Computed values

Q: What does DFT-PBEsol give for tetragonal Au2Cs3Br in #123?
A: The c13 is 10.03 GPa, the c33 is 25.02 GPa, the c44 is 9.81 GPa, the Poisson's ratio (Hill) is 0.254, the longitudinal wave speed cL in a polycrystal is 2.035 km s⁻¹ and the transverse wave speed cT in a polycrystalline solid is 1.169 km s⁻¹.

Q: What does DFT-PBEsol give for tetragonal GaNi2V in #123?
A: The c13 is 180.3 GPa, the c33 is 249.0 GPa, the c44 is 128.5 GPa, the orientationally averaged unscreened plasma frequency is 5.515 eV, the bare in-plane plasma frequency ωp,ab is 5.442 eV and the c-axis unscreened plasma energy is 5.659 eV.